Computed values

compound; symmetry; case; theory; remark; result
C4H14F5N2Sc; Ibam; holes; HSE06+SOC; The holes are so heavy that they may hop rather than move in bands, which the calculation assumes; "Seebeck coefficient S at T = 600 K and doping concentration 1e+18 cm⁻³ 821 μV K⁻¹; Seebeck coefficient S at T = 600 K and doping concentration 1e+19 cm⁻³ 623 μV K⁻¹; Seebeck coefficient S at T = 600 K and doping concentration 1e+20 cm⁻³ 424 μV K⁻¹; Seebeck coefficient S at T = 600 K and doping concentration 1e+21 cm⁻³ 222 μV K⁻¹"
BaCuBi; P63/mmc; holes; r²SCAN+SOC; The undoped crystal's own electrons and holes change the coefficient by 10 μV/K or more up to 10²⁰ per cm³ at 300 K, up to 10²⁰ at 600 K and up to 10²⁰ at 900 K, and the second set's often at heavier doping and lower temperature too. Those values, of which some even have their sign reversed, hang on the overlap, and on giving electrons and holes the same relaxation time. r2SCAN can close a real gap; Seebeck coefficient S at T = 300 K and doping concentration 1e+21 cm⁻³ 15 μV K⁻¹